[r²SCAN] low-density amorphous InGaZnO4 (4.75 g/cm³), Ga atom (bonded to 3 O and 1 H; to 4 O without the defect; 1.75 Å from the defect) at an O vacancy holding one H (charge +1; as H on metal; the missing O was bonded to 2 Ga and 1 Zn; nearest metals Ga at 1.7 Å, Ga at 1.9 Å, Zn at 2.3 Å, Ga at 3.6 Å and In at 3.8 Å) (remark: such values missed their lab check; a learned potential made the glass): quadrupole coupling C_Q of ⁷¹Ga = 25.8 MHz, field-gradient asymmetry η = 0.65